gaseous guan⁻, singlet, anion of: the neutral radical of the N,N'-diisopropyl-2-dimethylamidoguanidinato ligand by ωB97X-D3(BJ) -> Hirshfeld charge of the C atom with no attached H 0.09 e
gaseous Ph⁻, singlet, anion of: phenyl radical by ωB97X-D3(BJ) -> Hirshfeld charge of the C atom with no attached H -0.41 e, lowest net Hirshfeld charge on any CH fragment -0.14 e, highest Hirshfeld charge on any CH group -0.10 e